DFT results

At the DFT-PBEsol level, the band of the bend of OH bonded to Si (mixed with the motion of the slab's own bonds; Si-O stretch of OH bonded to Si; 4 modes per cell) at the reacting site before the step O-H* + HfCp(NMe2)3 → O-Hf(C5H5)(NMe2)2* + HNMe2 on α-cristobalite SiO2(101) with 4.9 single silanols per nm² (1.6 nm² cell) (remark: not checked against measurements; rough, from few k-points) shows an infrared intensity (per cell, summed over both in-plane directions) of 330 km/mol.